Simulation summary

| crystal | space group | functional | remark | result |
|---|---|---|---|---|
| monoclinic NpTlBr₄ | C2/c, monoclinic | r2SCAN+rVV10 | - | calculated direct band gap 1.79 eV; calculated SOC-corrected band gap 1.45 eV |
| triclinic C₂₂H₃₀N₂O₁₂ | P1̄, triclinic | r2SCAN+rVV10 | - | single-crystal elastic constant C11 26.2 GPa; single-crystal elastic constant C12 15.6 GPa; single-crystal elastic constant C13 18.3 GPa; single-crystal elastic constant C22 44.6 GPa; single-crystal elastic constant C23 11.0 GPa; single-crystal elastic constant C33 56.6 GPa |
| orthorhombic Cu₄Sc₃Ge₂Si₂ | Immm, orthorhombic | r2SCAN | metallic, and in good metals electrons carry most of the heat | Wiedemann–Franz estimate of κe at T = 300 K 46 W/m·K; Pugh's ratio B/G 1.47; longitudinal sound velocity 6.36 km s⁻¹; transverse sound velocity 3.80 km s⁻¹; average sound velocity 4.21 km s⁻¹; ΘD 505 K; minimum lattice thermal conductivity 1.3 W/m·K |
| tetragonal CoFeNpP₂ | I4̄m2, tetragonal | r2SCAN | - | average QTAIM charge of Np 1.49 e; average QTAIM charge of Fe 0.20 e; average QTAIM charge of Co 0.02 e; average QTAIM charge of P -0.86 e |
| tetragonal ZnCaSr₂Ba | P4/mmm, tetragonal | r2SCAN | - | fractional change in magnetic moment per fractional change in volume 0.05; bulk modulus B 15.9 GPa |
| orthorhombic CoBaN₃ | Cmcm, orthorhombic | r2SCAN | - | net spin moment 0.0 μB/atom |
| monoclinic C₁₂H₁₂CoN₁₀O₂ | P2₁/c, monoclinic | r2SCAN+rVV10 shifted to the HSE06 gap | - | threshold energy for direct absorption of 1 per micrometer 4.22 eV; calculated absorption edge offset above Eg 0.37 eV; threshold energy for direct absorption of 10 per micrometer 4.35 eV; direct absorption coefficient at 589 nm 0.00 per μm; ideal PCE at 0.5 μm absorber thickness (direct transitions only) 0.0 % |
| tetragonal CdMgRb₂As₂ | P4̄m2, tetragonal | r2SCAN+rVV10 | - | effective mass of electrons in the (001) plane 0.13 m₀; me*[001] 0.20 m₀ |